## MgO(001) surface, 8.5 Å slab
PBEsol+D3(BJ) results
remark: doubtful: it includes the strain energy of another functional's geometry
γ_surf: 1.56 J m⁻²
measured: surface energy = 1.2 J/m² ((001) face, extrapolated to 0 K)

## MgCuPI (Pmm2)
DFT (PBE) results
remark: doubtful
electronic density of states near the Fermi level (within about 0.4 eV): 0.411 states/eV per atom

## rock-salt YN (Fm-3m)
HSEsol results
calculated energy gap: 0.98 eV
measured: band gap = 1.5 eV

## ordered Sr0.5Ca0.5TiO3 (Fm-3m)
DFT-LDA results
modulus of rigidity (Hill average): 121.7 GPa
modulus of elasticity (Hill average): 304.3 GPa

## ordered ZnGa0.5Al1.5O4 (R-3m), neutral O vacancy (next to 3 Al and 1 Zn), 28-atom supercell
DFT (PBEsol) results
average outward displacement of the defect's nearest neighbors: -0.088 angstrom
maximum host-atom displacement: 0.398 angstrom

## Mg2Cd2S3Se (Cmmm), under -1% of biaxial strain in the (010) plane ({001} on the underlying tetragonal axes)
HSE06 hybrid DFT results
calculated largest gap near EF: 0.976 eV
calculated ε(lowest unoccupied) − ε(highest occupied): 0.976 eV

## cubic K2AgSbCl6
r2SCAN meta-GGA results
remark: doubtful: it includes the strain energy of another functional's geometry
ΔEf: -1.40 eV per atom

## cubic perovskite SrTiO3, neutral Ti-on-Sr antisite defect, vs. pure elements, 40 atoms/cell
DFT (PBE) results
formation enthalpy: 4.68 eV